Computed values

According to DFT-HSE06, the point defect Ni_Ge in chalcopyrite ZnGeAs₂ (1 in 8) (remark: doubtful: it includes the strain energy of another functional's geometry) has a substitution energy of 1.75 eV.